With rev-vdW-DF2, we obtain for the reaction Ru(C2H5)Cp(CO)2* → Ru(C2H5)Cp(CO)* + CO* on Ru(0001) precovered with 7.5 CO per nm² (1.59 nm² cell) (remark: this method missed its lab check on clean surfaces' barriers) an intrinsic activation energy of the surface step, from the adsorbed reactant of 0.27 eV, a saddle-point energy with respect to the gaseous reactant of -2.23 eV and a ΔΔE_TS (covered − clean, each vs. gas phase) of 0.45 eV.